When the aqueous equilibrium [In(H2O)6]³⁺ + CH4N2S ⇌ [In(CH4N2S)(H2O)5]³⁺ + H2O (ligand, in any protonation state: thiourea) is calculated with PBE0-D3(BJ)/SMD//B3LYP-D4 with 12 explicit outer waters (remark: the same calculation in ωB97M-V/SMD missed its lab check; the method's mean absolute error on like measurements is 2.2 log units; a structure keeps a stray imaginary mode), the decadic logarithm of the complexation constant at 25 °C is 1.5.